Computed values

When GePbS₄ (I4̄) is calculated with DFT-r2SCAN, the formation enthalpy is -0.24 eV/atom.
When BaIrAsO₆ (P312) is calculated with SOGGA, the formation enthalpy is -1.56 eV/atom.
We ran DFT-PBEsol on Mo₆RhAg intermetallic (Pm3̄) and found that its formation enthalpy is 0.18 eV/atom.
When LaZnPO (P4/nmm) is calculated with AM05, the formation enthalpy is -1.87 eV/atom.
When Pd₃Al₂ intermetallic (I4/mmm) is calculated with SCAN+rVV10, the formation enthalpy is -0.97 eV/atom.
We ran SG4 on Mg₂La₃In intermetallic (Cmmm) and found that its formation enthalpy is -0.25 eV/atom.
When Sc6Zn2AlIn3 (I4mm) is calculated with PET-MAD-S 1.6 (machine-learned potential), the formation enthalpy is -0.49 eV/atom.
We ran MACE-MPA-0 (machine-learned potential) on indium gallium sulfide (InGaS₃) (P6₃/mmc) and found that its formation enthalpy is -0.51 eV/atom.